Within r2SCAN+rVV10, with faces that a learned potential relaxed and DFT didn't, InAl2P3 in Cc (face: (3 3 -1)) is found to have an E_form of a 5 nm particle from MLFF-relaxed slabs not re-relaxed in DFT of -0.407 eV per atom. Within hybrid DFT (HSE06), Na3AgSn2O6 (sodium silver tin oxide) in C2/m is found to have a theoretical E_g of 2.4 eV. a (331)-oriented full-Heusler Pd2ScSn surface was studied in DFT (r2SCAN), where its E_surf equals 1.4 J m-2. Within DFT (r2SCAN), the (112) face of LuAgSb2 (lutetium silver antimonide) in P4/nmm is found to have a vacuum work function of 4.6 eV. Within DFT (r2SCAN), the (010) face of Pd4B (palladium boride) in C2/c is found to have an E_surf of 1.6 J m-2. LuTiTaO6 in Pna21 was studied in DFT (r2SCAN), where its formation energy equals -3.5 eV per atom. Within DFT (r2SCAN), BiLi3O5Si in Pna21 is found to have a magnetic moment of 0.0 μ_B/atom. Pu2Si3 (plutonium silicide) in Cmcm was studied in DFT (r2SCAN), where its G-modulus equals 60 GPa and its elastic modulus equals 146 GPa. Within DFT (r2SCAN), FeGa2Al6 in P4/nbm is found to have a theoretical density of 3.98 g/cm^3, a signed distance to the hull of all other phases (positive above) of 115 meV atom⁻¹, an energy of cohesion of 3.53 eV per atom and an electronic DOS g(E_F) of 0.37 per eV per atom. a (331)-oriented L21 GeRu2Ti surface was studied in r2SCAN+rVV10, where its E_surf equals 3.1 J m-2. chalcopyrite ZnSiAs2 in I-42d was studied in HSE06 with spin-orbit coupling where it matters, averaged at 300 K, over all directions, where its ⟨m_h*⟩ (HSE06) equals 0.36 m_e. As7Bi24OsS48 in P1 was studied in r2SCAN+rVV10, where its volume per atom equals 25 Å³ per atom.